{"compound": "La5Gd3O12(01-1) slab", "space_group": "P1", "system": "top layer O, then La2GdO3, from the bulk band edges", "method": "r²SCAN", "ionization potential [eV]": 4.67}
{"compound": "Ag2In2Te3S", "space_group": "C2", "system": "(001) surface, ending in Ag over Te, from the bulk band edges", "method": "HSE06", "ionization potential [eV]": 5.47}
{"compound": "ZnGaAlO4", "space_group": "Imma", "system": "(001) surface, ending in half a plane of Zn over Al2O4, from the bulk band edges", "method": "r²SCAN", "ionization potential [eV]": 6.78}
{"compound": "orthorhombic SiP2(001) slab", "space_group": "Pnma", "system": "top layer P, then 2 P, from the bulk band edges", "method": "HSE06", "ionization potential [eV]": 6.05}
{"compound": "Sr5V3O12F", "space_group": "P63/m", "system": "(10-11) surface, ending in half a plane of O over Sr, O, half a plane of O and SrVO, from the bulk band edges", "method": "HSE06", "ionization potential [eV]": 7.07}
{"compound": "MgZnS2", "space_group": "Pmc21", "system": "(100) surface, ending in MgS over ZnS, from the bulk band edges", "method": "HSE06", "ionization potential [eV]": 6.62}
{"compound": "ordered Sr0.25Ca0.75Te(221) slab", "space_group": "Cmmm", "system": "top layer SrCaTe2, then Ca2Te2, from the bulk band edges", "method": "HSE06", "ionization potential [eV]": 4.83}
{"compound": "VB2O4", "space_group": "C2/c", "system": "(110) surface, ending in O over B, from the bulk band edges", "method": "r2SCAN+U", "ionization potential [eV]": 5.27}